Formula  Space group  Theory  Remark  Result
Sc3RuAl3Sn2  P-62m  MACE-MPA-0 (machine-learned potential)  without LO-TO splitting  ω$_{max}$(Γ) 336 cm⁻¹
ScSeH  P-6m2  MS2  -  heat of formation -1.4 eV atom⁻¹